First-principles data

amorphous In-Ga-Zn-O (In:Ga:Zn = 1:2:1), In atom (neighbours O at 2.10, 2.10, 2.11, 2.13 and 2.20 Å; nearest metal Ga at 2.98 Å; 5.59 Å from the defect) at an O vacancy holding one H (charge 0; as H on metal; the missing O was bonded to 1 In, 1 Ga and 1 Zn; nearest metals Ga at 1.8 Å, In at 2.1 Å, Zn at 2.5 Å, Ga at 2.9 Å and Zn at 3.1 Å); LAK on r²SCAN geometries (remark: not checked against measurements; a learned potential made the glass; it may ionize in a larger cell; the isotropic part lacks core polarization; this form is never the stable one in HSE06); isotropic part of the ¹¹⁵In hyperfine tensor: 176 MHz; ¹¹⁵In A-tensor principal value (smallest by absolute value): 171 MHz; ¹¹⁵In HFCC (intermediate-magnitude principal component): 171 MHz; ¹¹⁵In A-tensor principal value (largest by absolute value): 187 MHz
amorphous InGaZnO4 of low density (4.75 g/cm³), In atom (neighbours O at 2.02, 2.06, 2.06 and 2.11 Å; nearest metal Zn at 3.26 Å; 4.72 Å from the defect) at an O vacancy holding one H (charge 0; as H on metal; the missing O was bonded to 2 In and 1 Ga; nearest metals Ga at 1.8 Å, In at 2.2 Å, In at 2.4 Å, Ga at 3.3 Å and Zn at 3.3 Å); LAK on r²SCAN geometries (remark: not checked against measurements; a learned potential made the glass; it may ionize in a larger cell; the isotropic part lacks core polarization; this form is never the stable one in HSE06); isotropic part of the ¹¹⁵In hyperfine tensor: 203 MHz; ¹¹⁵In A-tensor principal value (smallest by absolute value): 199 MHz; ¹¹⁵In HFCC (intermediate-magnitude principal component): 199 MHz; ¹¹⁵In A-tensor principal value (largest by absolute value): 211 MHz
amorphous In-Ga-Zn-O (In:Ga:Zn = 4:1:1), In atom (neighbours O at 2.03, 2.19, 2.24, 2.31 and 2.39 Å; nearest metal Ga at 3.26 Å; 1.79 Å from the defect) at an O vacancy holding one H (charge 0; as H on metal; the missing O was bonded to 3 In and 1 Ga; nearest metals In at 1.8 Å, In at 1.9 Å, In at 2.5 Å, In at 3.3 Å and In at 3.4 Å); r²SCAN (remark: not checked against measurements; a learned potential made the glass; it may ionize in a larger cell; this method's Ga and In couplings were 30 to 70% too small in two measured radicals; the isotropic part lacks core polarization; this form is never the stable one in HSE06); isotropic part of the ¹¹⁵In hyperfine tensor: 1588 MHz; ¹¹⁵In A-tensor principal value (smallest by absolute value): 1541 MHz; ¹¹⁵In HFCC (intermediate-magnitude principal component): 1546 MHz; ¹¹⁵In A-tensor principal value (largest by absolute value): 1677 MHz
a-In-Zn-O (cation ratio In:Zn = 1:1), In atom (neighbours O at 2.09, 2.12, 2.19, 2.19 and 2.20 Å; nearest metal Zn at 3.04 Å; 2.13 Å from the defect) at an O vacancy (charge +1; the missing O was bonded to 2 In and 2 Zn; nearest metals Zn at 1.9 Å, In at 2.0 Å, In at 2.1 Å, Zn at 2.3 Å and Zn at 3.1 Å); r²SCAN (remark: not checked against measurements; a learned potential made the glass; it may ionize in a larger cell; this method's Ga and In couplings were 30 to 70% too small in two measured radicals; the isotropic part lacks core polarization; this form is never the stable one in HSE06); isotropic part of the ¹¹⁵In hyperfine tensor: 392 MHz; ¹¹⁵In A-tensor principal value (smallest by absolute value): 367 MHz; ¹¹⁵In HFCC (intermediate-magnitude principal component): 370 MHz; ¹¹⁵In A-tensor principal value (largest by absolute value): 439 MHz